Simulation summary

When an O vacancy in the interfacial region of orthorhombic HfO$_2$(100) on amorphous SiO$_2$ (1.8 Å into the orthorhombic HfO2 from interface 2, at a site bonded to 3 Hf) is calculated with HSE06 hybrid DFT (remark: one site in one model; a metastable level; not converged with the cell's size; this method missed its lab check), the vertical charge transition level (0 → -1, at the charge-0 geometry) above the valence band edge of orthorhombic HfO$_2$ is 6.10 eV, the ionic relaxation energy in charge state -1 after a vertical transition from charge state 0 is 0.90 eV, the vertical charge transition level (-1 → 0, at the charge--1 geometry) above the valence band edge of orthorhombic HfO$_2$ is 4.09 eV, the ionic relaxation energy in charge state 0 after a vertical transition from charge state -1 is 1.11 eV and the mass-weighted distortion ΔQ (0/-1) is 4.0 amu^½ Å.
When interstitial H near the interface of orthorhombic HfO2(100) on amorphous Al2O3 (0.2 Å into the amorphous Al2O3 from interface 1, bonded to 1 O at charge +1, bonded to 2 Al at charge -1) is calculated with HSE06 hybrid DFT (remark: one site in one model; a metastable level; the H stays a proton, with its electrons on the stack's own atoms; its depth differs with its charge; this method missed its lab check; includes rebonding), the vertical charge transition level (-1 → 0, at the charge--1 geometry) above the valence band edge of orthorhombic HfO$_2$ is 0.41 eV, the ionic relaxation energy in charge state 0 after a vertical transition from charge state -1 is 2.22 eV and the mass-weighted distortion ΔQ (0/-1) is 9.0 amu^½ Å.